## Ca4PdAg2 (R-3m)
r2SCAN results
reflectance at 450 nm: 50 %
reflectance at 550 nm: 66 %
reflectance at 633 nm: 68 %
reflectance at 650 nm: 69 %

## Y3SI7 (P3m1)
r2SCAN+rVV10 results
average partial charge on yttrium by Bader partitioning: 1.98 e
average partial charge on sulfur by Bader partitioning: -1.28 e
average partial charge on iodine by Bader partitioning: -0.67 e

## InPd3Sc2 (P-3m1)
r2SCAN results
maximum ρλ over the transport axes: 13.6 ×10⁻¹⁶ Ω m²

## Al3Ru2La2 (C2/m)
r2SCAN results
CIELAB lightness: 78
a*: 2
CIELAB b*: 2
CIELAB chroma C*: 3